At the evGW@r2SCAN level, K2ZrCl2I4 (C2/m) shows a calculated bandgap energy of 4.52 eV. According to DFT-HSE06, BaSr2ZnSi2O8 (P-3m1) (-2.25% equibiaxial strain in (11-20)) has a calculated bandgap energy of 6.55 eV.